Crystal, Space group, System, Theory, Remark, Result, experiment
Hf3CaBa2O9, "Cmmm, no. 65", -, DFT (PBEsol), doubtful, E_f -3.37 eV atom⁻¹, -
Ru3Pd3GeSi2, "P-6, no. 174", -, DFT (PBE), doubtful: it includes the strain energy of another functional's geometry, E_f -0.32 eV atom⁻¹, -
rutile SnO2, -, -3% uniaxial strain along [001], DFT (PBEsol), -, unit cell dimension a 4.827 angstrom; c-axis lattice parameter 3.120 angstrom; density 6.886 g cm⁻³; mean nearest-neighbour distance 2.050 angstrom; shortest bond length from Sn to its first coordination sphere 2.050 angstrom; first-shell Sn bond distance (max.) 2.083 angstrom, "unstrained SnO2 (cassiterite, P42/mnm): density = 7 g/cm³ (synthetic); unstrained SnO2 (tetragonal, P42/mnm): a = 4.738, c = 3.187 Å"
Ge2STe, Cm, -, DFT-LDA, -, calculated E_gap 0.45 eV, -